Calculated properties

gallium antimonide in F-43m, No. 216, γ-line for a rigid shift of 1/2[1-10] on the (111) plane, shuffle set, p = 2×10²⁰ cm⁻³
functional: HSE06 on r2SCAN geometries
remark: not checked against measurements; the cell has little or no gap
γus (normal relaxation only): 1080 mJ/m²

AlSb in F-43m, slip by 1/6[11-2] on (111), in the glide set, with 2×10²⁰ free electrons per cm³
functional: LDA on r2SCAN geometries
remark: not checked against measurements
γus (normal relaxation only): 1123 mJ/m²
γ-surface energy at the full slip vector, atoms relaxed only perpendicular to the slip plane: 22.0 mJ/m²

elemental silver in Fm-3m, No. 225, γ-line for a rigid shift of 1/6[11-2] on the (111) plane
functional: RPBE on r2SCAN geometries
remark: not checked against measurements
γus (normal relaxation only): 83.8 mJ/m²
γ-surface energy at the full slip vector, atoms relaxed only perpendicular to the slip plane: 14.0 mJ/m²

AlIr in Pm-3m, No. 221, glide by [001] on the (110) slip plane, biaxially compressed by 2% in the plane
functional: RPBE on r2SCAN geometries
remark: not checked against measurements; the true top may lie between two points
unstable SFE with both in-plane and out-of-plane relaxation: 598 mJ/m²

zinc(II) selenide in F-43m, No. 216, γ-line for a rigid shift of 1/2[1-10] on the (111) plane, shuffle set, 3% compressive strain normal to the slip plane, including work against the constant normal stress
functional: r2SCAN
remark: not checked against measurements
unstable SFE with both in-plane and out-of-plane relaxation: 716 mJ/m²
normalized displacement at the GSFE curve maximum, with sideways relaxation also allowed: 0.5

AlCTi2 in P6_3/mmc, No. 194, γ-line for a rigid shift of 1/3[2-1-10] on the (01-10) plane, interlayer distance across the slip plane: 0.88 Å
functional: LDA on r2SCAN geometries
remark: not checked against measurements
γus (normal relaxation only): 2832 mJ/m²

zinc sulphide in P6_3mc, No. 186, glide by [0001] on the (10-10) slip plane, interlayer distance across the slip plane: 2.20 Å
functional: PBEsol on r2SCAN geometries
remark: not checked against measurements; a relaxation didn't converge; the crystal came apart on this path, so it's no barrier to slip
γus (normal relaxation only): 1432 mJ/m²

InSb in F-43m, slip by 1/2[1-10] on (111), in the shuffle set
functional: PBEsol on r2SCAN geometries
remark: not checked against measurements
unstable SFE with both in-plane and out-of-plane relaxation: 545 mJ/m²